Simulation summary

zincblende ZnS, P_S center by r2SCAN (remark: this charge state isn't settled) → Bader charge on P for defect charge state q = +1 -0.62 e
antimonselite (Sb₂Se₃), Pᵢ center by r²SCAN+rVV10 → Bader charge on P for defect charge state q = +3 0.23 e, Bader charge on P for defect charge state q = -1 -0.38 e
wurtzite BeO (P63mc), P on Be's site by r2SCAN → Bader charge on P for defect charge state q = -5 -2.27 e